DFT-LDA predicts that a V_{In}^{×} center (4-fold site) in In2ScS4 (space group Imma) (28-atom cell, from the pure elements) (remark: doubtful: it includes the strain energy of another functional's geometry) has a ΔEf of 0.22 eV.